## calcite CCaO$_{3}$ (R-3c)
HSE06 results
theoretical lowest direct bandgap: 7.32 eV

## Sc3AlN2 (P63/mmc)
r2SCAN+rVV10 results
relative area of the {0001} form in the equilibrium morphology: 12 %

## B$_{17}$N$_{18}$P (P-6m2)
HSE06+D3 results
volume: 10.1 Å^3/atom

## Al$_{3}$Os$_{2}$ (I4/mmm), copper dissolved at low concentration
r2SCAN results
E$_{sol}$(Cu): 0.71 eV
Cu dissolution enthalpy under solute-saturated conditions: 0.71 eV
lattice volume change per dissolved copper atom: 0.0 Å^3
change in heat of solution ΔH$_{sol}$ on going from the elemental reference to saturation: 0.00 eV

## CuHgBeGaTe4 (I-4)
r2SCAN results
ΔE$_{f}$: -0.30 eV/atom

## GaAlN2 (Pna21)
r2SCAN results
K$_{0}$: 204 GPa

## GeKO$_{4}$Y (Pnma)
HSE06 results
theoretical energy band gap: 5.66 eV

## GeRh$_{3}$TeZn(001) surface (P4/nmm)
r2SCAN results
surface formation energy: 0.09 J/m²

## TiCr2 (I4/mmm)
r2SCAN results
largest site-resolved magnetic moment: 2.31 μ_B
net magnetization: 0.00 T
absolute DOS spin polarization at E$_{F}$: 0.00 %
min(E$_{non}$-FM) − E$_{FM}$: -161 meV per magnetic atom

## Cu$_{4}$Pd$_{10}$Ta (I4/m)
r2SCAN results
K$_{0}$: 181 GPa

## CMo$_{2}$Si$_{2}$Sr (P4/mmm)
r2SCAN results
ΔE$_{f}$: -0.31 eV/atom

## Ba$_{3}$F$_{48}$GeP$_{8}$ (C2)
HSE06+D3 results
theoretical lowest direct bandgap: 7.63 eV
density: 3.08 g/cc
energy relative to the most stable decomposition products: 29 meV/atom

## Al$_{15}$BCo$_{16}$ (Fm-3m)
r2SCAN results
magnetic moment per atom: 0.00 μ_B/atom

## O$_{4}$PaY (C2/m)
HSEsol results
volume: 12.5 Å^3/atom

## CaHf$_{2}$N$_{4}$Zr (P2/m)
r2SCAN results
volume: 12.2 Å^3/atom

## ClF$_{3}$Ti (I4$_{1}$/a)
r2SCAN results
remark: with most of the surface rearranged
fraction of the Wulff shape covered by the predominant {hkl} family: 89 %
degree of flatness of the equilibrium particle shape: 1
elongation of the crystal's equilibrium form: 1.15
Wulff shape sphericity Ψ: 0.88
5 nm particle formation energy: -3.159 eV/atom

## Al$_{2}$Au$_{3}$Ga$_{2}$Pd$_{3}$Zn$_{2}$(01-14) surface (P-3m1)
r2SCAN results
remark: perhaps lowered by a distortion
surface formation energy: 0.88 J/m²

## O$_{6}$TeZr$_{2}$ (P2$_{1}$/c)
r2SCAN results
r2SCAN high-frequency relative permittivity: 4.94

## Zn36SiSe35 (P31m)
r2SCAN results
volume: 22.8 Å^3/atom

## BeS$_{20}$Zn$_{20}$ (P1)
r2SCANh results
density: 4.05 g/cc
energy relative to the most stable decomposition products: 50 meV/atom

## Na$_{2}$O$_{4}$TiZn (Pc)
r2SCAN results
ΔE$_{f}$: -2.39 eV/atom

## BrPZn$_{2}$ (Pna2$_{1}$)
HSE06 results
volume: 24.2 Å^3/atom

## LaNd$_{2}$O$_{7}$Ta (Cmcm)
HSE06 results
remark: 4f levels left out
theoretical lowest direct bandgap: 5.17 eV

## AlNbTi(110) surface (I4mm)
PBEsol results
work function Φ: 4.68 eV

## B$_{3}$Nb$_{2}$ (Cmcm)
r2SCAN results
ΔE$_{f}$: -0.82 eV/atom

## Sc4Zr2Nb4GeC8 (P2/m)
r2SCAN results
volume: 13.4 Å^3/atom

## BeF$_{4}$Hg$_{2}$ (P2/c)
HSE06 results
theoretical energy band gap: 2.94 eV

## wurtzite MgS (P6$_{3}$mc)
r2SCAN results
self-trapping energy E$_{ST}$ of a hole: 0.37 eV
depth of the hole polaron level: 1.89 eV

## O$_{6}$Ra$_{3}$Te (P-1)
HSE06 results
magnetic moment per atom: 0.00 μ_B/atom

## FeCr(PO4)2 (C2/m), (11-2) surface
PET-MAD results
non-dissociative H$_{2}$O adsorption energy for structures optimised and evaluated with a machine-learning interatomic potential: -1.07 eV

## CaLi$_{2}$O$_{4}$Si (I-42m)
G0W0 from r2SCAN results
theoretical E$_{g}$^G₀W₀: 8.69 eV

## KNa2Cu2AgP2 (C2/m)
r2SCANh results
magnetic moment per atom: 0.00 μ_B/atom